yttrium oxytelluride in #164 was studied in DFT-r2SCAN, where its ε_inf equals 5.95, its lowest Γ-point optical vibrational wavenumber equals 114 cm-1 and its highest phonon frequency at Γ with the non-analytical term correction equals 573 cm-1.